Simulation summary

Q: What does r2SCAN+rVV10 on rescaled r2SCAN geometries give for one nitrogen atom captured by a single vacancy in Al (space group No. 225) (vacancies in equilibrium, under 1 bar each of NH3 and H2, if no compound forms) (remark: not checked against measurements; a site further from the vacancy may bind it more)?
A: The log10 of the nitrogen solubility (atoms per host atom) at 100 °C is -5.6 and the log10 of the nitrogen solubility (atoms per host atom) at 400 °C is -2.0.

Q: What does r2SCAN+rVV10 on rescaled r2SCAN geometries give for an interstitial N atom in IrSi (space group No. 62) (under 1 bar of N2, if no compound forms) (remark: not checked against measurements)?
A: The log10 of the nitrogen solubility (atoms per host atom) at 100 °C is -27.7, the log10 of the nitrogen solubility (atoms per host atom) at 400 °C is -17.6 and the log10 of the nitrogen solubility (atoms per host atom) at 800 °C is -12.8.

Task: estimate the r2SCAN+rVV10 on rescaled r2SCAN geometries result for one nitrogen atom captured by a single vacancy in Pd (space group No. 225) (vacancies in equilibrium, under 1 bar each of NH3 and H2, if no compound forms) (remark: not checked against measurements; run without spin, though r2SCAN would give the crystal moments).
Answer: log10 of the nitrogen solubility (atoms per host atom) at 100 °C -36.5, log10 of the nitrogen solubility (atoms per host atom) at 400 °C -19.3 and log10 of the nitrogen solubility (atoms per host atom) at 800 °C -11.1

Q: What does RPBE on rescaled r2SCAN geometries give for N trapped at a vacancy in Ti (space group P63/mmc) (vacancies in equilibrium, under 1 bar each of NH3 and H2, if no compound forms) (remark: not checked against measurements; a site further from the vacancy may bind it more; beyond the dilute limit, so only a formal value)?
A: The log10 of the nitrogen solubility (atoms per host atom) at 100 °C is 11.5, the log10 of the nitrogen solubility (atoms per host atom) at 400 °C is 7.3 and the log10 of the nitrogen solubility (atoms per host atom) at 800 °C is 5.5.

Task: estimate the RPBE on rescaled r2SCAN geometries result for one nitrogen atom captured by a single vacancy in Hf (space group No. 194) (vacancies in equilibrium, under 1 bar each of NH3 and H2, if no compound forms) (remark: not checked against measurements; a site further from the vacancy may bind it more; beyond the dilute limit, so only a formal value).
Answer: log10 of the nitrogen solubility (atoms per host atom) at 100 °C 5.4, log10 of the nitrogen solubility (atoms per host atom) at 400 °C 4.0 and log10 of the nitrogen solubility (atoms per host atom) at 800 °C 3.5

Q: What does r2SCAN+rVV10 on rescaled r2SCAN geometries give for interstitial N in Al3Sc (space group Pm-3m) (under 1 bar of N2, if no compound forms) (remark: not checked against measurements; beyond the dilute limit, so only a formal value)?
A: The log10 of the nitrogen solubility (atoms per host atom) at 100 °C is 6.0, the log10 of the nitrogen solubility (atoms per host atom) at 400 °C is 1.3 and the log10 of the nitrogen solubility (atoms per host atom) at 800 °C is -0.8.

Task: estimate the RPBE on rescaled r2SCAN geometries result for an interstitial N atom in AlRh (space group No. 221) (under 1 bar each of NH3 and H2, if no compound forms) (remark: not checked against measurements).
Answer: log10 of the nitrogen solubility (atoms per host atom) at 100 °C -46.5, log10 of the nitrogen solubility (atoms per host atom) at 400 °C -25.0 and log10 of the nitrogen solubility (atoms per host atom) at 800 °C -14.8

Q: What does RPBE on rescaled r2SCAN geometries give for interstitial N in Ni3Si (space group Pm-3m) (under 1 bar of N2, if no compound forms) (remark: not checked against measurements)?
A: The log10 of the nitrogen solubility (atoms per host atom) at 100 °C is -35.9, the log10 of the nitrogen solubility (atoms per host atom) at 400 °C is -22.3 and the log10 of the nitrogen solubility (atoms per host atom) at 800 °C is -16.0.

Task: estimate the r2SCAN+rVV10 on rescaled r2SCAN geometries result for an interstitial N atom in Nb (space group No. 229) (under 1 bar of N2, if no compound forms) (remark: the same calculation in r2SCAN missed its lab check on heats of solution; beyond the dilute limit, so only a formal value).
Answer: log10 of the nitrogen solubility (atoms per host atom) at 100 °C 36.2, log10 of the nitrogen solubility (atoms per host atom) at 400 °C 18.3 and log10 of the nitrogen solubility (atoms per host atom) at 800 °C 10.1

Task: estimate the r2SCAN meta-GGA result for an interstitial N atom in NiSi (space group No. 62) (under 1 bar of N2, if no compound forms) (remark: not checked against measurements).
Answer: log10 of the nitrogen solubility (atoms per host atom) at 100 °C -30.1, log10 of the nitrogen solubility (atoms per host atom) at 400 °C -18.9 and log10 of the nitrogen solubility (atoms per host atom) at 800 °C -13.6

Q: What does PBEsol on rescaled r2SCAN geometries give for one nitrogen atom captured by a single vacancy in W (space group No. 229) (vacancies in equilibrium, under 1 bar each of NH3 and H2, if no compound forms) (remark: not checked against measurements)?
A: The log10 of the nitrogen solubility (atoms per host atom) at 100 °C is -37.3, the log10 of the nitrogen solubility (atoms per host atom) at 400 °C is -19.8 and the log10 of the nitrogen solubility (atoms per host atom) at 800 °C is -11.5.

Q: What does PBEsol on rescaled r2SCAN geometries give for an interstitial N atom in AlRu (space group No. 221) (under 1 bar each of NH3 and H2, if no compound forms) (remark: not checked against measurements)?
A: The log10 of the nitrogen solubility (atoms per host atom) at 100 °C is -16.3, the log10 of the nitrogen solubility (atoms per host atom) at 400 °C is -8.5 and the log10 of the nitrogen solubility (atoms per host atom) at 800 °C is -4.6.

Task: estimate the RPBE on rescaled r2SCAN geometries result for an interstitial N atom in V (space group No. 229) (under 1 bar of N2, if no compound forms) (remark: the same calculation in r2SCAN missed its lab check on heats of solution; run without spin, though r2SCAN would give the crystal moments; beyond the dilute limit, so only a formal value).
Answer: log10 of the nitrogen solubility (atoms per host atom) at 100 °C 28.9, log10 of the nitrogen solubility (atoms per host atom) at 400 °C 14.2 and log10 of the nitrogen solubility (atoms per host atom) at 800 °C 7.4

Task: estimate the RPBE on rescaled r2SCAN geometries result for an interstitial N atom in Zr (space group No. 194) (under 1 bar of N2, if no compound forms) (remark: the same calculation in r2SCAN missed its lab check on heats of solution; beyond the dilute limit, so only a formal value).
Answer: log10 of the nitrogen solubility (atoms per host atom) at 100 °C 40.7, log10 of the nitrogen solubility (atoms per host atom) at 400 °C 20.6 and log10 of the nitrogen solubility (atoms per host atom) at 800 °C 11.4

Q: What does RPBE give for one nitrogen atom captured by a single vacancy in Fe (space group No. 229) (ferromagnetic, vacancies in equilibrium, under 1 bar of N2, if no compound forms) (remark: not checked against measurements)?
A: The log10 of the nitrogen solubility (atoms per host atom) at 100 °C is -25.5, the log10 of the nitrogen solubility (atoms per host atom) at 400 °C is -15.8 and the log10 of the nitrogen solubility (atoms per host atom) at 800 °C is -11.2.

Q: What does r2SCAN meta-GGA give for an interstitial N atom in Ru (space group No. 194) (under 1 bar of N2, if no compound forms) (remark: this method missed its lab check on heats of solution)?
A: The log10 of the nitrogen solubility (atoms per host atom) at 100 °C is -29.1, the log10 of the nitrogen solubility (atoms per host atom) at 400 °C is -18.1 and the log10 of the nitrogen solubility (atoms per host atom) at 800 °C is -13.0.

Q: What does r2SCAN+rVV10 on rescaled r2SCAN geometries give for interstitial N in IrAl (space group Pm-3m) (under 1 bar each of NH3 and H2, if no compound forms) (remark: not checked against measurements; the real crystal is probably full of vacancies, unlike this ideal one)?
A: The log10 of the nitrogen solubility (atoms per host atom) at 100 °C is -51.1, the log10 of the nitrogen solubility (atoms per host atom) at 400 °C is -27.4 and the log10 of the nitrogen solubility (atoms per host atom) at 800 °C is -16.2.

Q: What does r2SCAN+rVV10 on rescaled r2SCAN geometries give for an interstitial N atom in Rh (space group No. 225) (under 1 bar each of NH3 and H2, if no compound forms) (remark: the same calculation in r2SCAN missed its lab check on heats of solution)?
A: The log10 of the nitrogen solubility (atoms per host atom) at 100 °C is -30.1, the log10 of the nitrogen solubility (atoms per host atom) at 400 °C is -16.1 and the log10 of the nitrogen solubility (atoms per host atom) at 800 °C is -9.4.

Q: What does RPBE on rescaled r2SCAN geometries give for an interstitial N atom in TiSi (space group No. 62) (under 1 bar each of NH3 and H2, if no compound forms) (remark: not checked against measurements)?
A: The log10 of the nitrogen solubility (atoms per host atom) at 100 °C is -17.6, the log10 of the nitrogen solubility (atoms per host atom) at 400 °C is -9.1 and the log10 of the nitrogen solubility (atoms per host atom) at 800 °C is -5.0.